Within ωB97M-V//ωB97X-D3(BJ), the gas-phase ligand exchange Ru(acac)2(CO)2 + Si2H6 → RuH(acac)(CO)2 + CH3C(O)CHC(CH3)OSiH2SiH3 (acac: acetylacetonate) is found to have a Eckart tunneling factor at the highest transition state (100 °C) of 1, a Eckart tunneling factor at the highest transition state (200 °C) of 1, a Eckart tunneling factor at the highest transition state (300 °C) of 1 and a Eckart tunneling factor at the highest transition state (400 °C) of 1.
Within ωB97M-V//ωB97X-D3(BJ), the metathesis reaction NiCl2 + Si2H6 → NiHCl + SiH3SiH2Cl in the gas phase is found to have a Eckart tunneling factor at the highest transition state (100 °C) of 1, a Eckart tunneling factor at the highest transition state (200 °C) of 1, a Eckart tunneling factor at the highest transition state (300 °C) of 1 and a Eckart tunneling factor at the highest transition state (400 °C) of 1.